LiMg3In2 (P-62m) | r²SCAN | crystallographic density Dx 3.88 g/cc | energy above the convex hull of competing phases 60 meV atom⁻¹ | atomization energy per atom 2.06 eV atom⁻¹ | N(EF) 0.32 per eV per atom
Li7Mn2O2F7 (I4/mmm) | r2SCAN+U | V/N 9.0 Å3/atom
rock-salt BaO (Fm-3m) | HSE | theoretical direct gap Eg^dir 3.32 eV; vs experiment: smallest direct gap = 3.98 eV (NaCl type, single crystal, 2 K, direct gap at X point)
LuBr (R-3m) | r2SCAN+rVV10 | formation enthalpy -1.35 eV atom⁻¹
Cr2Se2IBr (Ama2) | r2SCAN+rVV10 | me* 0.12 m₀
Sr4NiPdCu2 (Pmm2) | r²SCAN | V/N 27.3 Å3/atom
Ta7Ga (Im-3m) | r²SCAN | net magnetization 0.00 μB per atom
AgO (P42/mmc) | r²SCAN | minimum plasma energy over polarizations 2.92 eV | total solar absorptance of a smooth, flat surface 53 % | daylight transmittance at a film thickness of 200 nm 11 %